Q: What does transition-state theory on HSE06-D3(BJ)//r2SCAN+rVV10 give for Si(NCO)4 adsorbed on a-Si$_{3}$N$_{4}$ surface bearing 4.3 NH$_{2}$ groups and 4.3 NH groups per nm² (in-plane cell area 1.16 nm²) (remark: not checked against measurements; one patch of a glass that a learned potential made; the slab has a lower form)?
A: The Arrhenius activation energy E$_{a}$,des for desorption of the intact molecule, T = 250 °C is 0.97 eV, the base-10 logarithm of the rate constant for desorption of the intact molecule in s⁻¹ at 150 °C is 7.8, the base-10 logarithm of the rate constant for desorption of the intact molecule in s⁻¹ at 250 °C is 10.1, the base-10 logarithm of the rate constant for desorption of the intact molecule in s⁻¹ at 350 °C is 11.5 and the base-10 logarithm of the rate constant for desorption of the intact molecule in s⁻¹ at 450 °C is 12.6.

Q: What does r2SCAN+rVV10 give for the reaction [C5H6O2]H* + Ru(acac)2(CO)2 → [C5H6O2]Ru(acac)(CO)2* + Hacac (Ru(acac)2(CO)2 = bis(acetylacetonato)dicarbonylruthenium) at a full inhibitor layer of acetylacetone (enol) (bound by Hacac → C5H7O2* + ½ H2; 2.5 per nm²) on clean Ru(0001) (in-plane cell area 1.57 nm²) (remark: an unconfirmed saddle)?
A: The shorter reacting H–O bond distance at the saddle point is 0.97 Å, the longer of the two reacting H-O distances at the TS is 2.31 Å, the shortest of the 3 reacting Ru–O distances at the transition state is 2.15 Å and the longest reacting Ru–O distance at the TS (of 3) is 2.71 Å.

Q: What does transition-state theory on r2SCAN+rVV10 give for the reaction O-[C3H9Si]* + Hf(OiPr)4 → O-Hf(OiPr)3* + [C3H9Si]OiPr (Hf(OiPr)4 = tetraisopropoxohafnium) at a full inhibitor layer of (dimethylamino)trimethylsilane (bound by SiMe3(NMe2) + H* → SiC3H9* + C2H7N; 2.5 per nm²), less one molecule per cell, on amorphous HfO$_{2}$ with 6.7 OH per 100 Å² of surface (1.19 nm² supercell, gas pressure 10 Pa) (remark: not checked against measurements; an upper limit; one patch of a glass that a learned potential made; with estimated vibrations)?
A: The log10 of the fraction of impinging molecules that react at 250 °C is 0.0.

Task: estimate the transition-state theory on rev-vdW-DF2//r2SCAN+rVV10 result for the reaction Mo(cht)(CO)3 → C10H7MoO3* + H* (by C-H scission, on the surface's metal atoms; Mo(cht)(CO)3 = tricarbonyl(cycloheptatriene)molybdenum) at a full inhibitor layer of acetylacetone (enol) (bound by Hacac → C5H7O2* + ½ H2; 3.4 per nm²) on bare TiN(100) slab (1.78 nm² supercell, gas pressure 10 Pa) (remark: not checked against measurements; from a constrained structure, not a true saddle; its electronic state is in doubt; with estimated vibrations).
Answer: log k (base 10, k in s⁻¹) for the surface reaction from the adsorbed state at 250 °C -37.0

Task: estimate the r2SCAN+rVV10 result for H2O adsorbed on a full inhibitor layer of butanoic acid (bound by nPrCOOH → C4H7O2* + ½ H2; 6.1 per nm²) on clean Cu(111) (in-plane cell area 1.48 nm²) (remark: includes a rearrangement of the surface).
Answer: d(O_ads–Cu_surf), shortest 2.05 Å, d(H_ads–O_surf), shortest 1.72 Å and net QTAIM (Bader) charge of the adsorbed species 0.05 e

Q: What does rev-vdW-DF2//r2SCAN+rVV10 give for the reaction C4H12NOSi* + H2O → C4H13NOSi + OH* at a full inhibitor layer of bis(dimethylamino)dimethylsilane (bound by SiMe2(NMe2)2 + H* → SiC4H12N* + C2H7N; 2.0 per nm²) on amorphous MoO3 with 4.1 OH per nm² (a model of molybdenum's native oxide) (1.46 nm² cell) (remark: r2SCAN+rVV10 missed its lab check on layers' densities and losses; one patch of a glass that a learned potential made)?
A: The reaction energy to the fully separated products, referenced to the separated reactants is 0.76 eV.

Q: What does transition-state theory on rev-vdW-DF2//r2SCAN+rVV10 give for the reaction MoF6 → MoF4* + F* + F* at a full inhibitor layer of pyridine (bound by pyridine → C5H4N* + ½ H2; 4.6 per nm²), less one molecule per cell, on clean Mo(110) (1.54 nm² supercell, gas pressure 10 Pa) (remark: not checked against measurements; an unconfirmed saddle; the inhibitors move aside, over an unknown barrier; the product can fall back, so it assumes a further step that takes 1 s; with estimated vibrations)?
A: The log10 of the net rate per site in s⁻¹ at 250 °C, ignoring competing reactions is 4.2, the log10 of the net rate per site in s⁻¹ at 400 °C, ignoring competing reactions is 4.1 and the log10 of the net rate per site in s⁻¹ at 550 °C, ignoring competing reactions is 4.0.

Task: estimate the r2SCAN+rVV10 result for the reaction C5H13O2Si* + H2O → C5H14O3Si + H* at a full inhibitor layer of trimethoxy(propyl)silane (bound by Si(nPr)(OMe)3 + H* → SiC5H13O2* + CH4O; 2.0 per nm²) on amorphous WO3 with 4.1 OH per nm² (a model of tungsten's native oxide) (1.46 nm² cell) (remark: one patch of a glass that a learned potential made).
Answer: length of the new H-O bond in the product 0.98 Å

Q: What does r2SCAN+rVV10 give for the reaction Cl* + Si3H8 → H* + SiH(SiH3)2Cl on Si$_{0.5}$Ge$_{0.5}$(100)-2×1 surface with one chlorine atom bonded to each end of every dimer (in-plane cell area 1.22 nm²) (remark: one random arrangement of the alloy)?
A: The length of the new H-Ge bond in the product is 1.53 Å.

Task: estimate the transition-state theory on r2SCAN+rVV10 result for bis(ethylcyclopentadienyl)ruthenium adsorbed on a full inhibitor layer of aniline (bound by aniline → C6H6N* + H*; 1.4 per nm²), less one molecule per cell, on dried amorphous SiO$_{2}$ surface exposing strained Si sites (free OH density 1.4 nm⁻²) (in-plane cell area 1.45 nm²) (remark: not checked against measurements; crowded by its periodic images; one patch of a glass that a learned potential made; the slab has a lower form; with estimated vibrations).
Answer: Arrhenius activation energy E$_{a}$,des for desorption of the intact molecule, T = 250 °C 1.00 eV, log10 of the pre-exponential for desorption of the adsorbed molecule without reaction, in s⁻¹, at 250 °C 18.2, base-10 logarithm of the rate constant for desorption of the intact molecule in s⁻¹ at 150 °C 6.4, base-10 logarithm of the rate constant for desorption of the intact molecule in s⁻¹ at 250 °C 8.6 and base-10 logarithm of the rate constant for desorption of the intact molecule in s⁻¹ at 350 °C 10.2

Q: What does transition-state theory on optB88-vdW//r2SCAN+rVV10 give for the reaction HfCl4 → HfCl3* + Cl* at a full inhibitor layer of aniline (bound by aniline → C6H6N* + ½ H2; 2.4 per nm²), less one molecule per cell, on clean Ta(110) (1.23 nm² supercell, gas pressure 10 Pa) (remark: not checked against measurements; with estimated vibrations)?
A: The Arrhenius activation energy for reaction from the adsorbed state (250 °C) is 0.59 eV, the log k (base 10, k in s⁻¹) for the surface reaction from the adsorbed state at 250 °C is 7.4, the log10 of the back-reaction rate constant in s⁻¹ at 250 °C is 12.3 and the log10(forward TOF / s⁻¹) at 250 °C, without the back reaction is 4.1.

Task: estimate the rev-vdW-DF2//r2SCAN+rVV10 result for the reaction Hf(NMe2)4 → C8H23HfN4* + H* (by C-H scission; Hf(NMe2)4 = tetrakis(dimethylamido)hafnium) at a full inhibitor layer of butanethiol (bound by BuSH + OH* → C4H9S* + H2O; 3.8 per nm²) on OH-terminated disordered RuO$_{2}$ layer on Ru(0001) at 3.8 OH/nm², modelling native ruthenium oxide (in-plane cell area 1.57 nm²) (remark: not checked against measurements; an unconfirmed saddle; its electronic state is in doubt; one patch of a glass that a learned potential made).
Answer: ΔE‡ relative to the separated reactants 0.56 eV, E$_{TS}$ − E$_{IS}$, with the adsorbed state as initial state (IS) 1.30 eV and shift of the transition-state energy by the inhibitor, inhibited less uninhibited surface, each at its best site 2.12 eV

Task: estimate the transition-state theory on r2SCAN+rVV10 result for MoCl5 adsorbed on a full inhibitor layer of acetone (bound by acetone → C3H5O* + ½ H2; 4.7 per nm²), less one molecule per cell, on bare W(110) (1.48 nm² cell) (remark: not checked against measurements; the inhibitors move aside, over an unknown barrier; with estimated vibrations).
Answer: Arrhenius activation energy E$_{a}$,des for desorption of the intact molecule, T = 400 °C 2.86 eV, log10 of the pre-exponential for desorption of the adsorbed molecule without reaction, in s⁻¹, at 400 °C 18.7, base-10 logarithm of the rate constant for desorption of the intact molecule in s⁻¹ at 250 °C -8.9, base-10 logarithm of the rate constant for desorption of the intact molecule in s⁻¹ at 400 °C -2.8 and base-10 logarithm of the rate constant for desorption of the intact molecule in s⁻¹ at 550 °C 1.1

Task: estimate the transition-state theory on optB88-vdW//r2SCAN+rVV10 result for H2 adsorbed on Si(100)-(2×1), with one H on each dimer atom, carrying the product of Si-H* + Ru(cymene)(chd) → Si-Ru(cymene)(chd·H)* (1.18 nm² supercell, gas pressure 10 Pa) (remark: not checked against measurements; the precursor's own reaction is doubtful).
Answer: log10 of the equilibrium fractional coverage of the molecular (non-dissociated) precursor state at 250 °C, ignoring its reactions -6.5

Q: What does transition-state theory on optB88-vdW//r2SCAN+rVV10 give for the reaction Ru(EtCp)2 → C14H17Ru* + H* (by C-H scission; Ru(EtCp)2 = bis(ethylcyclopentadienyl)ruthenium) at a full inhibitor layer of butanethiol (bound by BuSH → C4H9S* + ½ H2; 6.5 per nm²) on bare NiAl(110) slab (0.92 nm² supercell, gas pressure 10 Pa) (remark: not checked against measurements; a surface atom is drawn up, over an unknown barrier; an inhibitor lifts off the surface, over an unknown barrier; crowded by its periodic images; from a constrained structure, not a true saddle; includes a rearrangement of the surface; its electronic state is in doubt; the final products' energy is unknown; with estimated vibrations)?
A: The log10 of the net rate per site in s⁻¹ at 150 °C, ignoring competing reactions is -25.9, the log10 of the net rate per site in s⁻¹ at 250 °C, ignoring competing reactions is -21.0 and the log10 of the net rate per site in s⁻¹ at 350 °C, ignoring competing reactions is -17.7.

Task: estimate the optB88-vdW//r2SCAN+rVV10 result for the reaction MoO2Cl2 → MoO2Cl* + Cl* at a full inhibitor layer of acetylacetone (enol) (bound by Hacac + OH* → C5H7O2* + H2O; 2.8 per nm²), less one molecule per cell, on wurtzite CoO(0001) with 5.7 bridging OH per nm² (a model of cobalt's native oxide) (1.40 nm² cell) (remark: not checked against measurements; from a constrained structure, not a true saddle; this method nearly closes the oxide's gap).
Answer: ΔE‡ relative to the separated reactants -2.52 eV and shift of the transition-state energy by the inhibitor, inhibited less uninhibited surface, each at its best site -0.24 eV

Q: What does transition-state theory on optB88-vdW//r2SCAN+rVV10 give for the reaction C6H9* + H2 → hexyne + H* at a full inhibitor layer of 3-hexyne (bound by hexyne → C6H9* + ½ H2; 3.4 per nm²) on clean Co(0001) (1.47 nm² supercell, gas pressure 10 Pa) (remark: r2SCAN+rVV10 missed its lab check on layers' densities and losses; a higher saddle may lie on the way; a lower path may exist)?
A: The log k (base 10, k in s⁻¹) for the surface reaction from the adsorbed state at 250 °C is 10.3, the log10 of the back-reaction rate constant in s⁻¹ at 250 °C is 8.7 and the log10 of the fraction of impinging molecules that react at 250 °C is -6.1.